DFT results

We ran HSEsol on Au(Si) in low quartz (O2Si) (ground-state configuration in each charge state) (remark: the supercell may bias an open shell's anisotropy; depends on the cell's size; not checked against measurements) and found that its strain derivative of the formation energy in charge state 0 under tensile biaxial strain in the (001) plane is -72 meV/%, its dE_f/dε for uniaxial stress ∥ [100] (ε > 0 in tension, q = 0, min. over orientations) is -61 meV/% and its rate of change of the formation energy with uniaxial-stress tensile strain along [100], q = 0, highest value over orientations is 18 meV/%.
We ran r²SCAN on HSE06 geometries on the Nb(Hf)-Sr(Hf) complex in monoclinic HfO2 (charge 0, spin 1/2, about C1 symmetry, nucleus: Nb with 7 O at 1.83 to 2.27 Å, part of the defect, 3.87 Å from the atom with the most spin) (remark: this charge is never the stable one) and found that its spin density integrated over the atom's Voronoi cell is 0.000 electrons.